Computed values

| Compound | Functional | Remark | Result |
|---|---|---|---|
| one Ru adatom on strained Cu(110) (ε$_{xx}$ = ε$_{yy}$ = +1.5%) | transition-state theory on PBEsol with r2SCAN+rVV10's prefactor | not checked against measurements; the adatom is metastable, as it's lower once it enters or rearranges the surface | rate per path of hopping in the easiest direction (25 °C) 130000 s⁻¹; rate per path of hopping in the easiest direction (100 °C) 3.9e+06 s⁻¹; rate per path of hopping in the easiest direction (250 °C) 1.8e+08 s⁻¹; rate per path of hopping in the easiest direction (400 °C) 1.5e+09 s⁻¹ |
| Mo adatom on pseudomorphic 2 ML Pt/Ru(0001) | transition-state theory on r2SCAN+rVV10 | not checked against measurements; the adatom is metastable, as it's lower once it enters or rearranges the surface; functionals disagree on its spin; the added element's arrangement is assumed | rate per path of hopping in the easiest direction (25 °C) 5e+09 s⁻¹; rate per path of hopping in the easiest direction (100 °C) 1.7e+10 s⁻¹; rate per path of hopping in the easiest direction (250 °C) 7.2e+10 s⁻¹ |
| a single W adatom on Mo(110) under 1.5% of biaxial compression | transition-state theory on PBEsol with r2SCAN+rVV10's prefactor | not checked against measurements | rate per path of hopping in the easiest direction (25 °C) 2.2 s⁻¹; rate per path of hopping in the easiest direction (100 °C) 530 s⁻¹; rate per path of hopping in the easiest direction (250 °C) 280000 s⁻¹; rate per path of hopping in the easiest direction (400 °C) 8.9e+06 s⁻¹ |
| lone Ru adatom on the Ga-alloyed Ta(110) surface, with Ga in 25% of top-layer sites | transition-state theory on RPBE with r2SCAN+rVV10's prefactor | not checked against measurements; the added element's arrangement is assumed | rate per path of hopping in the easiest direction (25 °C) 4.8e-07 s⁻¹; rate per path of hopping in the easiest direction (100 °C) 0.0030 s⁻¹; rate per path of hopping in the easiest direction (250 °C) 63 s⁻¹; rate per path of hopping in the easiest direction (400 °C) 16000 s⁻¹ |